{"compound": "TiTaGe2", "space_group": "Cmmm", "system": "at 5 GPa", "method": "PBE", "density of states within about 0.2 eV of the Fermi energy [states/eV per atom]": 0.548}
{"compound": "thortveitite-type Mg2As2O7", "system": "+2% equibiaxial strain in (001)", "method": "PBEsol", "calculated minimum direct energy gap [eV]": 2.950}
{"compound": "TaNF", "space_group": "Cmmm", "method": "HSE06", "calculated E_gap [eV]": 0.00}
{"compound": "ordered Sc0.5In0.5N", "space_group": "C2", "method": "PBE", "lowest q = 0 optical phonon frequency ν_opt (minus sign if imaginary) [cm-1]": 121.8, "average high-frequency dielectric constant": 9.635}
{"compound": "LaScO3", "space_group": "P3m1", "method": "PBEsol", "m_e* [m_e]": 1.02}
{"compound": "InOH", "space_group": "Fddd", "method": "MACE-MPA-0 (machine-learned potential)", "Voigt–Reuss–Hill shear modulus [GPa]": 48.05, "polycrystalline Young's modulus (Hill) [GPa]": 124.7}
{"compound": "InAlAsSb", "space_group": "Pm", "method": "PBEsol", "unit-cell parameter a [angstrom]": 7.488, "unit-cell parameter b [angstrom]": 4.316, "cell length c [angstrom]": 7.499, "density ρ [g cm⁻³]": 4.920, "average distance from each atom to its closest neighbor [angstrom]": 2.575}
{"compound": "Sc3BSn", "space_group": "Pm-3m", "method": "PET-MAD-S 1.6 (machine-learned potential)", "lowest q = 0 optical phonon frequency ν_opt (minus sign if imaginary) [cm-1]": 125.8}
{"compound": "SmLa", "space_group": "P4/mmm", "method": "PBE", "magnetic moment per atom [Bohr magnetons per atom]": 3.21}
{"compound": "Mg3SeTe2", "space_group": "Imm2", "method": "PBEsol", "Voigt–Reuss–Hill shear modulus [GPa]": 12.69, "polycrystalline Young's modulus (Hill) [GPa]": 34.42, "ν_H": 0.356, "polycrystalline P-wave velocity [km/s]": 3.937, "transverse elastic wave velocity in the polycrystal [km/s]": 1.863}
{"compound": "MnTe", "space_group": "Fm-3m", "experimental value": "MnTe (NiAs type, P63/mmc): ordered moment = 5 μB (for Mn)", "method": "rSCAN", "remark": "not the ground state", "density of states within about 0.2 eV of the Fermi energy [states/eV per atom]": 0.235, "mean Fermi velocity ⟨v_F⟩ [10⁵ m/s]": 4.879, "DOS spin polarization near E_F [%]": 49.23, "largest local magnetic moment (spin contribution) [μ_B]": 4.376}
{"compound": "3R-WS2", "space_group": "R3m", "system": "-2.25% equibiaxial strain in (0001)", "method": "LDA", "m_e* [m_e]": 0.44}